Computed values

At the PET-OMAD-S (machine-learned potential) level, Sc4SnGeSe2 (space group P2/m) shows a polycrystalline shear modulus in the Voigt-Reuss-Hill approximation of 37.96 GPa, an E_Hill of 97.48 GPa, a Poisson's ratio (Hill) of 0.284, a longitudinal wave velocity of the polycrystalline aggregate of 4.914 km s⁻¹, a polycrystalline transverse sound velocity of 2.699 km s⁻¹ and an elastic-constant Debye temperature TD of 324.3 K. At the MACE-MPA-0 (machine-learned potential) level, ZrGeSiN₄ (space group No. 74) shows a polycrystalline shear modulus in the Voigt-Reuss-Hill approximation of 100.8 GPa, an E_Hill of 260.5 GPa, a Poisson's ratio (Hill) of 0.292, a longitudinal wave velocity of the polycrystalline aggregate of 8.016 km s⁻¹, a polycrystalline transverse sound velocity of 4.344 km s⁻¹ and an elastic-constant Debye temperature TD of 648.7 K. At the PET-OMat-S (machine-learned potential) level, YLiO₂ (space group No. 129) shows a polycrystalline shear modulus in the Voigt-Reuss-Hill approximation of 30.19 GPa, an E_Hill of 83.00 GPa, a second-order elastic constant C11 of 223.9 GPa, a second-order elastic constant C12 of 45.37 GPa, a second-order elastic constant C13 of 58.92 GPa and a second-order elastic constant C33 of 219.2 GPa. At the GFN1-xTB (tight binding) level, Ga₇P₄As₃ (space group No. 160) shows a polycrystalline shear modulus in the Voigt-Reuss-Hill approximation of 34.93 GPa, an E_Hill of 88.54 GPa, a second-order elastic constant C11 of 115.9 GPa, a second-order elastic constant C12 of 40.62 GPa, a second-order elastic constant C13 of 33.58 GPa and a second-order elastic constant C33 of 123.5 GPa. According to PET-OMat-S (machine-learned potential), GeSi₅ (space group No. 155) has a polycrystalline shear modulus in the Voigt-Reuss-Hill approximation of 57.80 GPa, an E_Hill of 139.4 GPa, a second-order elastic constant C11 of 161.0 GPa, a second-order elastic constant C12 of 44.29 GPa, a second-order elastic constant C13 of 29.40 GPa and a second-order elastic constant C33 of 183.9 GPa. At the PET-OMAD-S (machine-learned potential) level, GaZnAu₆ (space group No. 187) shows a polycrystalline shear modulus in the Voigt-Reuss-Hill approximation of 14.40 GPa, an E_Hill of 41.82 GPa, a second-order elastic constant C11 of 170.7 GPa, a second-order elastic constant C12 of 136.3 GPa, a second-order elastic constant C13 of 132.0 GPa and a second-order elastic constant C33 of 168.5 GPa. At the PET-OMat-S (machine-learned potential) level, Al₃FeRu₄ (space group No. 123) shows a polycrystalline shear modulus in the Voigt-Reuss-Hill approximation of 101.8 GPa, an E_Hill of 263.5 GPa, a Poisson's ratio (Hill) of 0.295, a longitudinal wave velocity of the polycrystalline aggregate of 6.437 km s⁻¹, a polycrystalline transverse sound velocity of 3.473 km s⁻¹ and an elastic-constant Debye temperature TD of 487.0 K. According to EAM (force field), Cu₂Au₃ (space group No. 166) has a polycrystalline shear modulus in the Voigt-Reuss-Hill approximation of 33.94 GPa, an E_Hill of 94.72 GPa, a second-order elastic constant C11 of 215.3 GPa, a second-order elastic constant C12 of 132.8 GPa, a second-order elastic constant C13 of 113.7 GPa and a second-order elastic constant C33 of 209.5 GPa. According to r²SCAN, HfPdGa (space group P-62m) has a polycrystalline shear modulus in the Voigt-Reuss-Hill approximation of 69.71 GPa, an E_Hill of 182.2 GPa, a second-order elastic constant C11 of 254.3 GPa, a second-order elastic constant C12 of 105.7 GPa, a second-order elastic constant C13 of 129.2 GPa and a second-order elastic constant C33 of 189.1 GPa. At the PET-MAD-S 1.6 (machine-learned potential) level, AlAu₃SbP (space group No. 11) shows a polycrystalline shear modulus in the Voigt-Reuss-Hill approximation of 20.14 GPa, an E_Hill of 55.88 GPa, a Poisson's ratio (Hill) of 0.388, a longitudinal wave velocity of the polycrystalline aggregate of 3.149 km s⁻¹, a polycrystalline transverse sound velocity of 1.349 km s⁻¹ and an elastic-constant Debye temperature TD of 169.3 K. According to MACE-MPA-0 (machine-learned potential), Mn2Ta5 (space group I4/mmm) has a polycrystalline shear modulus in the Voigt-Reuss-Hill approximation of 43.37 GPa, an E_Hill of 121.4 GPa, a second-order elastic constant C11 of 270.9 GPa, a second-order elastic constant C12 of 183.2 GPa, a second-order elastic constant C13 of 160.5 GPa and a second-order elastic constant C33 of 261.6 GPa. At the PET-OMat-S (machine-learned potential) level, Fe2Co3Pt2Ni (space group Amm2) shows a polycrystalline shear modulus in the Voigt-Reuss-Hill approximation of 59.40 GPa, an E_Hill of 161.5 GPa, a Poisson's ratio (Hill) of 0.360, a longitudinal wave velocity of the polycrystalline aggregate of 4.694 km s⁻¹, a polycrystalline transverse sound velocity of 2.196 km s⁻¹ and an elastic-constant Debye temperature TD of 317.8 K.